First-principles data

crystal	symmetry	functional	theoretical E_gap [eV]
Nb6PtSn	Pm-3	OFR2	0.00
Al3NPSb	Cm	LAK	0.00